| Compound | System | Theory | Remark | Average reaction energy per molecule [eV] | Reaction energy for re-adsorption of the most weakly bound molecule [eV] |
|---|---|---|---|---|---|
| bare Mo(110) | full inhibitor layer of C6H6 (bound by C6H6 → C6H5* + ½ H2), 1.54 nm² cell, 2.6 molecules per nm² | optB88-vdW//r²SCAN+rVV10 | r2SCAN+rVV10 missed its lab check on layers' densities and losses | -1.40 | -1.23 |
| a-Al₂O₃ slab with 7.2 surface OH per nm² | full inhibitor layer of methanethiol (bound by MeSH + OH* → CH3S* + H2O), inhibitor coverage 4.5 nm⁻² (molecules), 1.11 nm² cell | rev-vdW-DF2//r²SCAN+rVV10 | r2SCAN+rVV10 missed its lab check on layers' densities and losses; one patch of a glass that a learned potential made; the full layer is unfavourable at 200 °C and 100 Pa; the slab has a lower form | 0.24 | 0.19 |